Simulation summary

Calculations on an O atom (neighbours Ga at 1.87 Å (which has 5 O), In at 2.09 Å (4 O), In at 2.19 Å (5 O); 1.52 Å from the defect) at an O vacancy (charge +2; the missing O was bonded to 2 In, 1 Ga and 1 Zn; nearest metals In at 2.1 Å, Zn at 2.4 Å, Ga at 2.4 Å, In at 2.7 Å and In at 3.5 Å) in a-In–Ga–Zn–O with cation ratio In:Ga:Zn = 2:1:1 (1 eV broadening, energy scale calibrated to ZnO's measured peak) with LAK with a full core hole on r²SCAN geometries (remark: such values missed their lab check; a learned potential made the glass; the structure isn't a minimum in HSE06) yield an O K-edge absorption onset at a cross section of 0.25 Mb of 531.65 eV, a centre of gravity of the oxygen K-edge X-ray absorption spectrum over 528–548 eV of 538.59 eV, an O K-edge NEXAFS peak position (1st of 4) of 533.6 eV, an energy position of oxygen K-edge XANES peak 2 of 4 of 537.1 eV, an energy position of peak 3 of 4 in the O K-edge absorption spectrum of 539.2 eV and an energy of the 4th of 4 peaks in the oxygen K-edge X-ray absorption spectrum of 544.4 eV.
Calculations on the gas-phase dissociation SiEt(OMe)2 → Si(OMe)2 + C2H5 with B2GP-PLYP-D3(BJ)//ωB97X-D3(BJ) (remark: not checked against measurements) yield a bond cleavage energy at 0 K of 1.50 eV.
Calculations on W at the Σ11 (113) symmetric tilt boundary about [1-10] in fcc Cu (1.18 solute atoms per nm²) with RPBE (remark: the same calculation in r2SCAN missed its lab check) yield an impurity segregation energy at its preferred segregation site, relative to its preferred site in bulk copper (negative if bound) of -0.12 eV.
Calculations on gaseous Ru(C10H14)(acac)2 (C10H14 has SMILES CC1=CCC2C=CCC1C2) (from the crystal with space group P21/c, 4 formula units per primitive cell) with rev-vdW-DF2 yield an electric dipole moment of 1.68 D, an average ruthenium–oxygen bond length of 2.077 Å and an average ruthenium–carbon bond length of 2.201 Å.
With RPBE on r²SCAN+rVV10 geometries, we obtain for a shorted capacitor of wurtzite AlN (0001) between Pt(111) electrodes (16 cation planes thick, fcc Pt strained to fit the film, abrupt single-domain model) (remark: the same calculation in r2SCAN+rVV10 missed its lab check; an electrode reconstructed; includes any change in the interface's bonding) a change in the interfacial barrier E_C − E_F on ferroelectric switching (P away from minus toward the electrode) of 0.01 eV.
With GGA-PBEsol, we obtain for the band of the symmetric C-H stretch of CH3 bonded to N (the lower in wavenumber of 2 such; 3 modes per cell) at the reacting site after the step Hf(NEtMe)4 → Hf(NEtMe)3* + NEtMe* on bare Si(100), with buckled dimers (p(2×2)) (1.2 nm² cell) (remark: not checked against measurements; the product may have lower forms) an integrated IR absorption intensity per cell, polarised along the surface normal of 41 km/mol.
Calculations on CuZr2S4 in Fd-3m (r2SCAN structure) with LAK + Boltzmann transport with a constant mean free path (remark: not checked against measurements) yield a transverse orbital magnetoresistance ratio averaged over three axes for field times mean free path of 100 T nm of 0.52 %, a transverse orbital magnetoresistance ratio averaged over three axes for field times mean free path of 1000 T nm of 18 %, a longitudinal orbital MR (three-axis average, field × mean free path = 100 T nm) of 0.049 % and a longitudinal orbital MR (three-axis average, field × mean free path = 1000 T nm) of 1.2 %.
With PBEsol ΔSCF on HSE06 geometries, we obtain for the mean line of the regular Ga atoms inside the Al0.5Ga0.5N in a stack of Al0.5Ga0.5N/GaN(0001) with the Al0.5Ga0.5N coherently strained to the substrate (remark: one small model of the interface; the alloy is an ordered stand-in; includes this model's interface dipole) a Ga 2p core-level shift vs. GaCl3 gas (solid BE from the GaN VBM, gas BE from the vacuum level) of -10.04 eV.
Calculations on the initial uptake of HfCl4 after the inhibitor (dimethylamino)trimethylsilane (100 Pa; a layer with a one-molecule gap in each cell wherever it stays, which leaves SiOCH with none) on bare Cu(111) surface versus a methylated amorphous SiO2 surface used to model SiOCH, with 2.8 Si-CH3 and 1.4 OH per nm² (precursor at 10 Pa) with transition-state theory on rev-vdW-DF2//r²SCAN+rVV10 (no better than guessing on published processes) (remark: this method missed its lab check on sticking probabilities; first steps on ideal surfaces, not a film's selectivity; one patch of a glass that a learned potential made; the limits are for a further step that takes 1 s or no time; the slab may have a lower form; this approach missed its lab check on selectivity) yield a lower limit of log10 r_uptake(Cu(111)) − log10 r_uptake(SiOCH) at 150 °C of -7.3, a lower limit of log10 r_uptake(Cu(111)) − log10 r_uptake(SiOCH) at 250 °C of -8.1, a lower limit of log10 r_uptake(Cu(111)) − log10 r_uptake(SiOCH) at 350 °C of -8.7, an upper limit of the log10 uptake-rate ratio Cu(111)/SiOCH at 150 °C of 1.5, an upper limit of the log10 uptake-rate ratio Cu(111)/SiOCH at 250 °C of 2.0 and an upper limit of the log10 uptake-rate ratio Cu(111)/SiOCH at 350 °C of 2.3.
Calculations on antipolar orthorhombic (Pbca) Hf0.5Zr0.5O2 with Bi on 18.8% of the cation sites and compensating vacancies on 4.69% of the O sites (stress-free, one quasi-random Hf13Zr13Bi6O61 cell) with r²SCAN+rVV10 yield a volume per cation of 34.73 Å^3.
With scalar-relativistic Hartree-Fock, we obtain for an isolated pair of neutral Sc and Sb atoms (lowest electronic state found, head-on collision, by centre-of-mass energy) (remark: not checked against measurements) a classical turning point at 1 eV of 2.356 Å, a classical turning point at 3 eV of 2.118 Å, a classical turning point at 10 eV of 1.789 Å, a classical turning point at 30 eV of 1.480 Å, a classical turning point at 100 eV of 1.151 Å and a classical turning point at 300 eV of 0.861 Å.
With r²SCAN ΔSCF on r²SCAN+rVV10 geometries, we obtain for a surface Zn atom (bonded to 2 O, and to C of the adsorbate; 1.4 Å below the adsorbate-free surface's top heavy atom) beside the adsorbed product of the step AlMe2* → AlMe* + Me* (earlier: AlMe3 monomer dissociates at its bond to Me) on clean a-InGaZnO4 slab (coverage 0.86 per nm²) (remark: its lab check passed, but had no case like this; one small patch, and a learned potential made the glass; the product may have lower forms) a Zn 2p3/2 binding energy shift relative to the substrate peak of 0.33 eV, an initial-state contribution to the Zn 2p3/2 core-level shift relative to the substrate peak of 0.53 eV and a final-state component of the Zn 2p3/2 CLS (referenced to the substrate line) of -0.20 eV.
With LC-ωPBE-D3(BJ)/SMD//B3LYP-D4 with no outer waters, we obtain for the complexation reaction [MoO2F(OH)(H2O)2] + HF ⇌ [MoO2F2(H2O)2] + H2O in aqueous medium (remark: not checked against measurements, and ωB97M-V/SMD's mean absolute error on binding constants is 8.1 log units) a log10(K_eq) at T = 25 °C of 6.0.
Calculations on H2O adsorbed on a full inhibitor layer of butylphosphonic acid (bound by BuPO3H2 + OH* → PC4H10O3* + H2O; 4.5 per nm²) on hydroxylated m-ZrO2(-111) with 4.5 bridging OH/nm² (1.33 nm² cell) with optB88-vdW//r²SCAN+rVV10 (remark: r2SCAN+rVV10 missed its lab check on layers' densities and losses; the reference surface relaxed to a lower form) yield a ΔE_ads for the molecularly adsorbed state (negative = stable) of -0.44 eV.
With harmonic transition-state theory on optB88-vdW//rev-vdW-DF2, we obtain for the reaction Ru(CO)4* → Ru(CO)3* + CO* on Al-terminated RuAl(100) precovered with 3.7 C2H5 per nm² (1.07 nm² cell) (remark: the same calculation in rev-vdW-DF2 missed its lab check on clean surfaces' barriers; it may split as it lands; the layer rearranges into a higher form than its reference, and a lower one may exist; may be too fast, as any rise to the separated fragments isn't counted) a log10(k_f/s⁻¹) at 200 °C of 11.4, a log10(k_f/s⁻¹) at 300 °C of 11.6 and a log10(k_f/s⁻¹) at 400 °C of 11.7.
Calculations on gaseous Ta(NtBu)(NEtMe)3 (name: (tert-butylimido)tris(ethylmethylamido)tantalum (TBTEMT)) with binary-encounter-Bethe (BEB) theory on Hartree-Fock orbitals with an ωB97M-V threshold (remark: not checked against measurements; Hartree-Fock's electronic state may differ from DFT's) yield an electron-impact total ionization cross section (TICS) at 50 eV of 44.6 Å², an electron-impact total ionization cross section (TICS) at 70 eV of 47.7 Å², an electron-impact total ionization cross section (TICS) at 100 eV of 46.7 Å², an electron-impact total ionization cross section (TICS) at 200 eV of 37.2 Å², an electron-impact total ionization cross section (TICS) at 500 eV of 21.9 Å² and an electron-impact total ionization cross section (TICS) at 1000 eV of 13.3 Å².
Calculations on the process Ti(NH)I3(a) → Ti(HI)NI2(a) at the N/Ti-terminated TiN(100) surface with r²SCAN+rVV10//rev-vdW-DF2 (remark: the same calculation in rev-vdW-DF2 missed its lab check) yield an energy barrier for the surface reaction from the adsorbed initial state of 2.69 eV.
With r²SCAN+rVV10, we obtain for H2S adsorbed on bare Nb(110) (coverage 0.81 per nm², intact) (remark: at best metastable, as a reacted form is lower in r2SCAN+rVV10) a deformation energy of the surface of 0.09 eV, a deformation energy of the adsorbate of 0.02 eV, a ΔE_int of the deformed adsorbate and slab of -1.39 eV, a nonlocal dispersion contribution to the adsorption energy of -0.21 eV, a change in zero-point vibrational energy on adsorption of 0.09 eV and a highest harmonic ν̃ of the adsorbate of 2448 1/cm.
Calculations on MoO2(NH2)* → MoO(NH)(OH)* on the Mo/N-terminated β-Mo2N(001) surface with rev-vdW-DF2 yield a transition-state N–H bond length for the bond being broken of 1.35 Å, a r(H···O) of the newly forming bond in the transition structure of 1.21 Å, a magnitude of the TS imaginary frequency with the slab atoms held fixed of 1529 1/cm, a net atomic Bader charges summed over the adsorbate in the transition state of -1.20 e and a ΔZPE‡ (forward) of -0.16 eV.
Calculations on the reaction Zr* + 4 F* + 2 Hacac(g) → ZrF2(acac)2(g) + 2 HF(g) at the added Zr atom (originally bonded to 6 F) on β-ZrF4(100) with one added ZrF4 unit (1.54 nm² cell) with r²SCAN+rVV10 (remark: this method missed its lab check on which materials etch) yield a total reaction energy per atom removed of 1.60 eV.
With HSE06 on r²SCAN geometries, we obtain for an O atom (neighbours Ga at 1.86 Å (which has 4 O), Zn at 1.92 Å (3 O), Zn at 2.13 Å (4 O), In at 2.29 Å (6 O); 2.5 Å from the defect) at an O vacancy (charge +2; the missing O was bonded to 1 Ga and 3 Zn; nearest metals Zn at 2.2 Å, Ga at 2.5 Å, Zn at 2.6 Å, Zn at 2.7 Å and Zn at 3.4 Å) in a-In–Ga–Zn–O with cation ratio In:Ga:Zn = 1:3:6 (remark: such values missed their lab check; a learned potential made the glass) a ¹⁷O NMR quadrupolar coupling parameter C_Q of 3.01 MHz and an electric field gradient asymmetry parameter of 0.56.
With optB88-vdW//rev-vdW-DF2, we obtain for cyclo[CCCH2CH2CCH(O)CH2CH2](ads) + O(ads) → cyclo[CCCH2CH2CH(O)CCHCH2](ads) + OH(ads) on Ir(211) (remark: the same calculation in rev-vdW-DF2 missed its lab check) an E_a relative to separately adsorbed reactants of 1.76 eV.
With optB88-vdW//rev-vdW-DF2, we obtain for SiOH bound to the silicon-terminated (10-11) face of hexagonal-phase MoSi2 (remark: the same calculation in rev-vdW-DF2 missed its lab check) a ΔE_f (vs. H2O(g), SiH4(g), H2(g)) of -1.51 eV.
Calculations on Ge on Si's site next to interstitial H in α-quartz SiO2 in P3221 (charge 0, spin 1/2, about C1 symmetry, nucleus: Ge with 3 O at 1.74 to 1.80 Å, part of the defect and with the most spin) with PBEsol on HSE06 geometries (remark: this charge is never the stable one) yield a ⁷³Ge quadrupolar coupling constant of -14.1 MHz and a net spin within the atom's Voronoi cell of 0.496 electrons.